| Crystal | Space group | System | Functional | Remark | Result |
|---|---|---|---|---|---|
| gas-phase ion-pair formation e⁻ + GeMeBr3 → GeMeBr2⁺ + Br⁻ + e⁻ | - | - | PBE0-D3(BJ)//ωB97X-D3(BJ) | not checked against measurements | reaction threshold energy from thermochemistry at 0 K 7.55 eV |
| anatase-based superlattice with TiO₂ and SnO₂ layers parallel to the (001) plane | - | 2 and 2 cation planes in turn, stress-free, space group Pmma, the ideal anatase cell's axes a ≤ b | r²SCAN+rVV10 | not checked against measurements | unit cell parameter a 3.835 Å; length of lattice vector b 3.900 Å; unit-cell edge length c 10.009 Å; V/Z 37.43 Å^3 |
| aqueous oxidation of the Si-H bond of Si-H on the dimer of a nine-atom cage cut from Si(100) and capped with H (a cluster model of silicon) by H2O2 | - | 3 further explicit waters, etchant at 1 mol/L, multistep oxidation | ωB97M-V/SMD//B3LYP-D4 | this method missed its lab check | electronic complexation energy (reactant complex minus separated reactants) -25.1 kJ/mol; ΔEel(separated reactants → TS1, Si–O formation + 2 H transfers) 59.5 kJ/mol; electronic energy of the adduct intermediate relative to the separated reactants 51.6 kJ/mol; electronic energy of the second transition state relative to the separated reactants (H-O forms, Si-H breaks and O-O breaks) 94.9 kJ/mol; electronic energy ΔE of the product complex referenced to the free reactants -441.0 kJ/mol |
| reaction Mo(PhEt)2(g) → Mo(s) + 3/2 cyclo[C(CHCH2)CHCHCHCHCH](g) + 2 C2H4(g) | - | PhEt: ethylbenzene | ωB97M(2) with measured sublimation enthalpies | the same calculation in ωB97M-V missed its lab check | change in enthalpy on reaction, ΔH, at 298 K 1.87 eV |
| gas-phase reaction MoOBr3 → MoOBr2 + Br | - | - | ωB97M(2)//PBE0-D3(BJ) | - | DH_298 (bond dissociation enthalpy) 271.5 kJ/mol |
| the reaction NH2* + O* → NH* + OH* on W(110) | - | - | rev-vdW-DF2 | not checked against measurements | reaction energy with each species adsorbed separately 0.31 eV |
| amorphous In-Ga-Zn-O (In:Ga:Zn = 1:4:1) | - | In atom (neighbours O at 2.05, 2.10, 2.13, 2.18 and 2.18 Å; nearest metal Zn at 3.05 Å; 4.47 Å from the defect) at an O vacancy (charge +1; the missing O was bonded to 1 In and 2 Ga; nearest metals In at 1.4 Å, Ga at 1.8 Å, Ga at 3.2 Å, Ga at 3.3 Å and Ga at 3.4 Å) | HSE06 on r²SCAN geometries | not checked against measurements; a learned potential made the glass; this method's Ga and In couplings were 30 to 70% too small in two measured radicals; the isotropic part lacks core polarization; this form is never the stable one in HSE06 | isotropic ¹¹⁵In HFCC 30.4 MHz; ¹¹⁵In hyperfine interaction along the principal axis of weakest coupling 27.9 MHz; ¹¹⁵In hyperfine interaction along the principal axis of second-strongest coupling 28.2 MHz; principal ¹¹⁵In hyperfine coupling constant of greatest magnitude 35.0 MHz |
| gaseous AsH2(NH2) | - | name: aminoarsine | ωB97M-V without VV10//ωB97X-D3(BJ) | not checked against measurements | rotationally averaged electronic polarisability in the static limit 6.47 Å^3 |
| hexagonal gallium(III) nitride | P6₃mc | wurtzite structure, under a constant hydrostatic tension of 2 GPa, in tension along [0001], other stresses relaxed, stress and strain counted from the hydrostatic state | r2SCAN meta-GGA | - | strain perpendicular to both the pulling direction and [2-1-10] at 13.2% axial extension -1.1 %; strain perpendicular to both the pulling direction and [2-1-10] at 13.8% axial extension -1.1 %; strain perpendicular to both the pulling direction and [2-1-10] at 14.4% axial extension -1.1 %; strain perpendicular to both the pulling direction and [2-1-10] at 15% axial extension -1.0 % |
| BH₃(NH₃) → BH₃ + NH₃ (gas phase) | - | - | ωB97M-V//ωB97X-D3(BJ) | not checked against measurements | energy required to break the bond at T = 0 K 1.14 eV |
| gaseous B(OEt)⁺ | - | doublet, cation of: ethoxoboron | ωB97X-D3(BJ) | - | distance between B and O 1.211 Å |
| aqueous equilibrium [VO2(H2O)4]⁺ + Cl⁻ + H⁺ ⇌ [VOCl(OH)(H2O)3]⁺ + H2O | - | - | LC-ωPBE-D3(BJ)/SMD//B3LYP-D4 with no outer waters and a literature proton hydration energy | not checked against measurements, and ωB97M-V/SMD's mean absolute error on binding constants is 8.1 log units | decimal logarithm of the equilibrium constant K at 25 °C 3.6 |
| Al(CH₂CHCH₂)(C₂H₅)₂* → Al(CH₂CHCH₂)(C₂H₅)* + C₂H₅* on Al/Ni-terminated NiAl(110) | - | - | rev-vdW-DF2 | this method puts whole depositions too far uphill | reaction energy with each species adsorbed separately 0.10 eV |
| hydroxylated monoclinic HfO2(-111), with 2.3 terminal OH and 2.3 bridging OH per nm² | - | reaction O-H* + (O)2Hf(NMe2)2* → (O)3Hf(NMe2)* + HNMe2 (later ligand exchange; following O-H* + Hf(NMe2)4 → O-Hf(NMe2)3* + HNMe2 and then O-H* + O-Hf(NMe2)3* → (O)2Hf(NMe2)2* + HNMe2; the grafted Hf is bonded to four O of the surface), 1.31 nm² cell | rev-vdW-DF2//r²SCAN+rVV10 | not checked against measurements; may be largely strain | energy of desorption of the gaseous product 1.65 eV |
| amorphous hydrogenated silicon carbonitride (a-SiCN:H) containing 39 at.% hydrogen (Si₃₆N₂₂C₂₈H₅₄ model) | - | reaction Si-N + H2 → Si-H + H-N of one molecule with one Si-N bond, at the bond with the lowest transition state found | r²SCAN on r²SCAN+rVV10 geometries | barely checked against measurements; the glass is a bond-switching model; probably about 0.2 eV too low, to judge by coupled cluster on molecules; the attacked bond doesn't fully break | ΔE‡ relative to the molecule's lowest minimum beside the bond 1.69 eV |
| gaseous IrBr4 | - | name: iridium tetrabromide | PBE0-D3(BJ)//ωB97X-D3(BJ) | not checked against measurements | vertical photodetachment energy of the anion 4.36 eV |
| amorphous In-Ga-Zn-O (In:Ga:Zn = 1:2:1) | - | Ga atom (neighbours O at 1.80, 1.85 and 1.86 Å; H at 1.58 Å; nearest metal Zn at 2.98 Å; 1.58 Å from the defect) at an O vacancy holding one H (charge -1; as H on metal; the missing O was bonded to 3 Ga; nearest metals Ga at 1.4 Å, Zn at 2.0 Å, Ga at 2.3 Å, Zn at 3.0 Å and Ga at 3.2 Å) | r²SCAN ΔSCF | not checked against measurements; a learned potential made the glass; metals trap two of the electrons, and in HSE06 such forms are almost never as stable as charge +1; without the cell's charged background, about 0.2 eV higher per unit of positive charge | EB(Ga 2p) − ⟨EB(Ga 2p, defect-free film)⟩ -0.21 eV |
| decomposition of adsorbed Zn(C₂H₅)Cl to adsorbed ZnCl and adsorbed C₂H₅ on the Co(0001) surface | - | - | harmonic transition-state theory on r²SCAN+rVV10//rev-vdW-DF2 | the same calculation in rev-vdW-DF2 missed its lab check on barriers; only an estimate, as no saddle converged; a reactant or product has no intact minimum | log10 kb (s⁻¹ per site, unit coverages) at 300 °C 3.8 |
| La-doped HfO2/SiO2 on Si(001) | - | O atom (bonded to 1 Si at 1.62 Å, 1 Hf at 2.09 Å and 1 La at 2.65 Å; 0.2 Å into the amorphous HfO2 from the SiO2/HfO2 interface nearest the channel's upper face) in a stack | r²SCAN ΔSCF on HSE06 geometries | atoms' shifts narrowly missed their lab check; one small model of the interface; includes this model's interface dipole | O 1s CLS (ref. mean BE inside a-SiO₂ on the upper channel surface) -1.20 eV |
| gold | - | substitutional nickel impurity | RPBE | the same calculation in PBEsol missed its lab check | principal value of the isotropic elastic dipole tensor, P (positive = expansive) -5.0 eV |
| P_Si substitutional defect at the Σ11 (113) symmetric [1-10]-tilt grain boundary in fluorite CoSi₂ | - | one solute atom per 0.94 nm² | DFT (PBEsol) | not checked against measurements | impurity segregation energy at the most favourable site with respect to a substitutional lattice site in bulk CoSi₂ (negative = exothermic) -0.25 eV |
| bare (100) face of TiN | - | acetone adsorbed, 1.16 nm² cell, gas at 10 Pa | transition-state theory on rev-vdW-DF2//r²SCAN+rVV10 | not checked against measurements | log10(equilibrium coverage) of the molecularly adsorbed species at 250 °C, as a fraction of sites and with reactions neglected -5.6 |
| Si-Sn bond oxidation in SiGeSn (modeled as a SiH₃-SnH₃ cluster) by peracetic acid (PAA) in aqueous solution | - | 3 further explicit waters, etchant at 1 mol/L, one-step oxidation | PBE0-D3(BJ)/SMD//B3LYP-D4 | this method missed its lab check | Gibbs free energy barrier at 25 °C (largest rise from the reactants or any preceding minimum) 93.7 kJ/mol; base-10 logarithm of the per-bond Eyring rate in s⁻¹ at 25 °C and an etchant concentration of 1 mol L⁻¹ -3.6 |
| polar o-Hf₀.₅Zr₀.₅O₂ co-doped on the cation sublattice with In (3.12%) and Ta (3.12%) | - | stress-free, one quasi-random Hf15Zr15InTaO64 cell, single domain, axis 1 the long one and 3 along the polarization as counted from fluorite | DFT-LDA | not checked against measurements | elastic stiffness C11 408 GPa; elastic stiffness C22 403 GPa; elastic stiffness C33 384 GPa; elastic stiffness C23 137 GPa; elastic stiffness C13 129 GPa; elastic stiffness C12 167 GPa |
| gas-phase dissociative electron attachment e⁻ + GaMeI → GaMe + I⁻ | - | - | ωB97M-V//ωB97X-D3(BJ) | not checked against measurements | reaction threshold energy from thermochemistry at 0 K -1.34 eV |
| beta-silicon carbide | - | lithium atom occupying a carbon lattice site, charge +3, Li relaxed off the site, like an interstitial beside a vacancy, no free-carrier scattering, 1e20 defects/cm³ | PBEsol (partly with r²SCAN force constants) + T-matrix and Boltzmann transport | the same calculation in r2SCAN missed its lab check on dopants that give free carriers; the defect's scattering is probably a little low; may not be converged in the phonon mesh; from a small supercell, whose images affect the defect strongly | kL (T = 200 K) 280 W/m·K; kL (T = 400 K) 149 W/m·K; kL (T = 600 K) 106 W/m·K |
| orthorhombic intermetallic HfGa | Pbcm | r2SCAN structure, axes c < b < a | LAK | - | resistivity–mean free path product for transport along a, constant-λ approximation 79.8 ×10⁻¹⁶ Ω m²; (ρ₀λ)_b, constant mean free path 28.0 ×10⁻¹⁶ Ω m²; resistivity–mean free path product for transport along c, constant-λ approximation 18.2 ×10⁻¹⁶ Ω m²; ρ×λ figure of merit (constant mean free path, from the isotropic average of the conductivity tensor) 29.1 ×10⁻¹⁶ Ω m² |
| antipolar o-HfO₂ (Pbca) with Ce substituted at 6.25% of the cation sites | - | clamped to the polar phase's (001) plane at -2% biaxial strain, in its own lowest orientation, one quasi-random Hf30Ce2O64 cell | HSE06 on r²SCAN+rVV10 geometries | not checked against measurements | highest occupied electronic level measured from that of the polar Pca2_1 film, with energies lined up at the anions -0.17 eV; ΔE_CBM vs polar Pca21 film (anion alignment) -0.14 eV |
| a-SiO₂ in the dried state (surface concentration of free OH: 1.4/nm²) with Si sites that are strained and exposed | - | reaction aniline → NHPh* + H* (by N-H scission, opening one of the surface's Si-O bonds), 1.45 nm² cell | ωB97M-V//r²SCAN+rVV10 | r2SCAN+rVV10 missed its lab check on barriers; one patch of a glass that a learned potential made; the slab has a lower form | Ea from the adsorbed state 0.75 eV; energy of the transition state with respect to the separated reactants -1.11 eV |
| Ru(C₂H₅)* → Ru* + C₂H₅* on the Ru(10-15) surface | - | - | optB88-vdW//rev-vdW-DF2 | this method puts whole depositions too far uphill | reaction energy with each species adsorbed separately 0.04 eV |
| aqueous [Cr(NH2OH)(H2O)5]³⁺ | - | octahedral, quartet, ligand bound by 1 O on N, protonated at amine N; ligand, in any protonation state: hydroxylamine | B3LYP-D4/C-PCM with 12 explicit outer waters | - | mean bond length from Cr to the ligand's O on N 1.943 Å; average Cr–OH₂ bond length 2.008 Å; H-bond count with outer waters (solute as donor) 12; H-bond count with outer waters (solute as acceptor) 2 |
| gas-phase reaction ZrFCl3 → ZrCl3 + F | - | - | CCSD(T)//PBE0-D3(BJ) | not checked against measurements | DH_298 (bond dissociation enthalpy) 627.3 kJ/mol |